DFT results

- Si0.5Ge0.5(100)-2×1 with one H saturating the dangling bond of each dimer atom, etch step (*Ge)2(*SiH)Ge• + SF4(g) → (*Ge)2(*SiH)GeF + SF3(g) (the dangling bond taking F from SF4), supercell cross-section 1.22 nm²: RPBE//r²SCAN+rVV10 (remark: not checked against measurements; a structure isn't fully relaxed; one random arrangement of the alloy) energy of reaction for infinitely separated reactants and products -0.85 eV, desorption energy E_des of the volatile product -0.55 eV
- β-Si3N4(0001) with a NH2 coverage of 6.0 nm⁻² and a NH coverage of 6.0 nm⁻², etch step (*N)2(*NH)Si(NH2) + HCl(g) → (*N)2(*NH)SiCl + NH3(g) (HCl replacing NH2), 1.50 nm^2 surface supercell: ωB97M-V//r²SCAN+rVV10 (remark: not checked against measurements) reaction energy at infinite separation of both reactants and products -0.46 eV, reaction energy before product desorption, relative to the separated reactants -0.72 eV, desorption energy of the product molecule 0.26 eV
- C2H2(a) → 2 CH(a) over Ir(100): RPBE//rev-vdW-DF2 (remark: not checked against measurements) ΔE_rxn (species adsorbed separately) -0.44 eV
- reaction Al(N(CH3)2)3* + Ni(tmeda)Cl2* → Al(N(CH3)2)3Cl* + Ni(tmeda)Cl* on Al-terminated Ni2Al3(10-11), tmeda: tetramethylethylenediamine: rev-vdW-DF2 (remark: this method puts whole depositions too far uphill) ΔE_rxn (species adsorbed separately) -0.25 eV
- the reaction SiCl2F* → SiCl2* + F* on Co/Si-terminated CoSi2(110): optB88-vdW//rev-vdW-DF2 (remark: not checked against measurements) ΔE_rxn (species adsorbed separately) 0.26 eV
- reaction Rh(CH2CHCHCH2)(Cp)* → Rh(CH2CHCHCH)(Cp)* + H* on Rh(100): RPBE//rev-vdW-DF2 (remark: this method puts whole depositions too far uphill; an adsorbate's ring lies on the surface, and has nearly left its metal) ΔE_rxn (species adsorbed separately) -0.17 eV
- amorphous Si2N2O with 1.7 × 10¹⁴ NH2/cm², 3.4 × 10¹⁴ OH/cm² and 3.4 × 10¹⁴ NH/cm², etch step (*NH)2(*O)Si(OH) + H2O(g) → (*NH)2Si(OH)2 + *OH (H2O breaking the Si-O back bond), Si center, neighbors before reaction O (1.62 Å), O (1.66 Å), N (1.70 Å) and N (1.73 Å), scission of the 1.66 Å bond, 1.18 nm² cell: r²SCAN+rVV10 (remark: not checked against measurements; its edge-sharing tetrahedra may be unusually reactive; one patch of a glass that a learned potential made; one site of one small amorphous model; the surface is metastable, as it has a lower form) energy change on forming the product from the separated reactants -0.52 eV
- splitting of surface-bound CH2NH2 into surface-bound CH2NH and one hydrogen adatom on the nickel/silicon-terminated (010) face of NiSi (b the shortest axis, c the longest): r²SCAN+rVV10//rev-vdW-DF2 (remark: not checked against measurements) ΔE_rxn (species adsorbed separately) -0.31 eV
- otherwise clean AlAs(110), reaction CH3* + H* → CH4(g) (recombinative desorption) at two bonded surface atoms (Al-CH3 and As-H), slab area 1.36 nm² per cell: RPBE//r²SCAN+rVV10 (remark: not checked against measurements) E(separated products) − E(initial state) -0.43 eV, ΔE_rxn to the adsorbed products, prior to product desorption -0.28 eV, desorption energy of the gaseous byproduct -0.14 eV
- diamond(100)-(2×1) surface whose dimer atoms each carry one H, etch step Cl2(g) → 2 Cl (near the surface, with no covalent bond to it), with none of the surface's bonds parted (the first reaction of Cl2 near the C-C dimer bond of (*C)2(*CH)CH), 1.01 nm^2 surface supercell: r²SCAN+rVV10 (remark: not checked against measurements; its electronic state is in doubt) energy of the product relative to the separated reactants 1.02 eV
- organosilicate glass (SiCOH) with one methyl group to three Si (modelled as Si30C10O55H30), reaction Si-CH3 + H2S → Si-SH + CH4 of one molecule with one Si-CH3 bond, at one 1.83 Å bond picked as typical, with the attacked Si bonded to 3 O and 1 C, and the leaving C to 3 H and 1 Si at angles of 110°, 111° and 112° to the bond: rev-vdW-DF2 on r²SCAN+rVV10 geometries (remark: the same calculation in r2SCAN+rVV10 missed its lab check on reaction energies; the glass is a bond-switching model) ΔEr (free gas + empty glass → reacted glass + free gaseous byproduct, < 0 if favorable) -0.58 eV
- CH3OH(ads) → CH3O(ads) + H(ads) on Ru(0001) at an O precoverage of 5.9 nm⁻², cell cross-section 1.02 nm^2: RPBE//rev-vdW-DF2 (remark: not checked against measurements) ΔE_rxn (species adsorbed separately) 0.38 eV
- InGaZnO4 (amorphous), reaction Zn-O + H2 → Zn-H + H-O of one molecule with one Zn-O bond, at one 1.97 Å bond of the attacked ZnO4 unit, selected for low transition-state energy, the leaving O bound to 2 Zn and 2 In at 84°, 113° and 166° from the bond: r²SCAN+rVV10 (remark: this method missed its lab check on reaction energies; a learned potential made the glass; other bonds change too; the search is unsure in glasses with a metal; reducing the cations instead may be far more favourable) energy change on reaction, starting from the free gas and the gas-free glass (negative when favoured) 0.20 eV
- surface dissociation step SiI2N(CH3)2* + * → SiIN(CH3)2* + I* on Si/Ti-terminated Ti5Si3(0001): r²SCAN+rVV10//rev-vdW-DF2 (remark: not checked against measurements; run without spin, with rev-vdW-DF2's change with spin added; the program warned about an electronic state) ΔE_rxn (species adsorbed separately) -1.36 eV
- Si(100)-(2×1), with one Cl on each dimer atom, etch step (*Si)GeCl3 + *Si-Cl → *Si-*Si + GeCl4(g), where the two that stay were already bonded before the step (GeCl4 leaving, with a neighbour's Cl; once the site has reacted with 2 Cl2; Ge in place of the reacting Si atom), 1.18 nm² cell: HSE06-D3(BJ)//r²SCAN+rVV10 (remark: not checked against measurements; includes the strain of a crowded layer; the atom is taken from another neighbour than the equation's) reaction energy to the separated products, at the best site found -0.05 eV
- hydroxylated bixbyite In2O3(111), with 3.4 bridging OH per nm², reaction O-H* + SiH2Cl2 → O-SiH2Cl* + HCl (first ligand exchange), 1.78 nm² cell: r²SCAN+rVV10 (remark: not checked against measurements; other bonds change too) energy of reaction ΔEr (reactants and products both separated) -0.64 eV